Simulation summary

According to HSE06+rVV10 on r²SCAN+rVV10 geometries, single tungsten adatom on suspended monolayer MoS2 (1H polytype) without defects (remark: not checked against measurements; assumes that the spin changes freely; a lower state that displaces an atom of the sheet isn't counted) has a penetration barrier through the sheet from the most stable site of 2.80 eV. According to rev-vdW-DF2 on r²SCAN+rVV10 geometries, single rhenium adatom on suspended monolayer MoS2 (1H polytype) without defects (remark: not checked against measurements; the top is a crossing of two electronic states; assumes that the spin changes freely; a lower state that displaces an atom of the sheet isn't counted) has a penetration barrier through the sheet from the most stable site of 2.50 eV. According to r²SCAN+rVV10, one Co atom on free-standing pristine monolayer 1H-WSe2, at 2% biaxial tension (remark: not checked against measurements) has a penetration barrier through the sheet from the most stable site of 0.97 eV. At the r²SCAN+rVV10 level, one Rh atom on free-standing monolayer GaS with one S vacancy in the upper face (remark: not checked against measurements; leaving the opening costs more) shows a penetration barrier through the sheet from the most stable site of 4.12 eV.